crystal; symmetry; functional; result
NbVW₆; #65; r2SCAN; "occupation n_4d per Nb atom 4.3; band center ε_4d − EF of occupied Nb states -2.57 eV; occupation n_3d per V atom 3.9; band center ε_3d − EF of occupied V states -1.76 eV; occupation n_5d per W atom 4.9; band center ε_5d − EF of occupied W states -2.67 eV"
Ba₂MgS₃; #62; r2SCAN+rVV10; "occupation n_5p per Ba atom 6.0; barycentre of the filled part of the Ba 5p band referenced to the valence band edge Ev -11.69 eV; occupation n_3p per S atom 5.5; barycentre of the filled part of the S 3p band referenced to the valence band edge Ev -1.22 eV"
PuHgInSb; #47; r2SCAN+rVV10; "occupation n_5s per In atom 1.3; band center ε_5s − EF of occupied In states -5.30 eV; occupation n_5p per In atom 1.9; band center ε_5p − EF of occupied In states -3.28 eV; occupation n_5s per Sb atom 1.5; band center ε_5s − EF of occupied Sb states -9.40 eV"
Ba₂Cu₃Zn; #69; r2SCAN; "occupation n_5p per Ba atom 6.0; band center ε_5p − EF of occupied Ba states -13.93 eV; occupation n_3d per Cu atom 9.9; band center ε_3d − EF of occupied Cu states -2.91 eV; occupation n_3d per Zn atom 10; band center ε_3d − EF of occupied Zn states -7.56 eV"
LaYCu10; Pmmm; r2SCAN; "occupation n_5d per La atom 2.5; band center ε_5d − EF of occupied La states -2.83 eV; occupation n_4f per La atom 0.2; band center ε_4f − EF of occupied La states -2.50 eV; occupation n_4d per Y atom 2.2; band center ε_4d − EF of occupied Y states -2.83 eV"
In₂Al₄O₉; #165; r2SCAN; "occupation n_5s per In atom 0.5; barycentre of the filled part of the In 5s band referenced to the valence band edge Ev -4.92 eV; occupation n_5p per In atom 0.7; barycentre of the filled part of the In 5p band referenced to the valence band edge Ev -3.31 eV; occupation n_3p per Al atom 0.7; barycentre of the filled part of the Al 3p band referenced to the valence band edge Ev -3.59 eV"
La₂Zn₄InAl₃; #115; r2SCAN; "occupation n_5d per La atom 2.5; band center ε_5d − EF of occupied La states -2.03 eV; occupation n_4f per La atom 0.1; band center ε_4f − EF of occupied La states -1.52 eV; occupation n_3d per Zn atom 9.9; band center ε_3d − EF of occupied Zn states -7.54 eV"
Sc₁₁Nb₃O₂₄; #1; r2SCAN; "occupation n_3d per Sc atom 1.2; barycentre of the filled part of the Sc 3d band referenced to the valence band edge Ev -2.53 eV; occupation n_4d per Nb atom 2.5; barycentre of the filled part of the Nb 4d band referenced to the valence band edge Ev -3.83 eV; occupation n_2p per O atom 4.9; barycentre of the filled part of the O 2p band referenced to the valence band edge Ev -2.12 eV"
Cu2InAlSe4; I-42m; r2SCAN; "occupation n_4p per Se atom 4.7; barycentre of the filled part of the Se 4p band referenced to the valence band edge Ev -3.81 eV"
Cu₃(TeO₃)₂Br₂; #12; r2SCAN+U+rVV10; "occupation n_3d per Cu atom 9.2; barycentre of the filled part of the Cu 3d band referenced to the valence band edge Ev -3.33 eV; occupation n_5s per Te atom 1.4; barycentre of the filled part of the Te 5s band referenced to the valence band edge Ev -8.69 eV; occupation n_5p per Te atom 2.0; barycentre of the filled part of the Te 5p band referenced to the valence band edge Ev -4.31 eV"
cubic ye'elimite (C4A3$); -; r2SCAN; "occupation n_3p per Al atom 0.7; barycentre of the filled part of the Al 3p band referenced to the valence band edge Ev -2.89 eV; occupation n_3p per S atom 1.2; barycentre of the filled part of the S 3p band referenced to the valence band edge Ev -6.02 eV; occupation n_2p per O atom 5.2; barycentre of the filled part of the O 2p band referenced to the valence band edge Ev -2.07 eV"
K₂Cr₂TiTe₆; #12; r2SCAN+rVV10; "occupation n_3p per K atom 6.0; band center ε_3p − EF of occupied K states -15.12 eV; occupation n_3d per Cr atom 4.8; band center ε_3d − EF of occupied Cr states -2.58 eV; occupation n_3d per Ti atom 2.7; band center ε_3d − EF of occupied Ti states -2.81 eV"
Sr₃PaO₆; #148; r2SCAN; "occupation n_6d per Pa atom 1.7; band center ε_6d − EF of occupied Pa states -2.56 eV; occupation n_5f per Pa atom 1.6; band center ε_5f − EF of occupied Pa states -1.42 eV; occupation n_2p per O atom 4.9; band center ε_2p − EF of occupied O states -1.52 eV"
Ag2Zn2Ga; C2/c; r2SCAN; "occupation n_4d per Ag atom 9.8; band center ε_4d − EF of occupied Ag states -5.52 eV; occupation n_3d per Zn atom 10; band center ε_3d − EF of occupied Zn states -7.92 eV; occupation n_4s per Ga atom 1.5; band center ε_4s − EF of occupied Ga states -6.71 eV"
TiV2Re3; P4/mmm; r2SCAN; "occupation n_3d per Ti atom 2.9; band center ε_3d − EF of occupied Ti states -2.14 eV; occupation n_3d per V atom 3.9; band center ε_3d − EF of occupied V states -2.42 eV; occupation n_5d per Re atom 6.0; band center ε_5d − EF of occupied Re states -2.76 eV"
SrPdPtBi₂; #11; r2SCAN+rVV10; "occupation n_4d per Pd atom 9.4; band center ε_4d − EF of occupied Pd states -3.15 eV; occupation n_5d per Pt atom 9.2; band center ε_5d − EF of occupied Pt states -3.19 eV; occupation n_6s per Bi atom 1.8; band center ε_6s − EF of occupied Bi states -11.32 eV"